With r2SCAN, we obtain for H at an interstitial site in NiSi2 (Fm-3m) (at 1 bar H2, assuming no compound formation) (remark: not checked against measurements) a log10 of the equilibrium concentration of dissolved H in atoms per host atom at 100 °C of -26.6, a log10 of the equilibrium concentration of dissolved H in atoms per host atom at 400 °C of -16.2 and a log10 of the equilibrium concentration of dissolved H in atoms per host atom at 800 °C of -11.1.